Simulation summary

r²SCAN gives ZrIrAs(11-20) surface [P-6m2, #187] (film thickness 10.8 Å) a surface energy per unit area of 1.7 J/m².
PBEsol+U predicts that a neutral Ti monovacancy in Ba2TiSnO6 [Fm-3m, #225] (calculated in a cell of 40 atoms) (remark: doubtful: the moment doesn't fit the electron count, so bands are partly filled on this k-mesh) has a M_tot per cell of 3.534 μB and a maximum site-projected spin moment of 0.301 μB.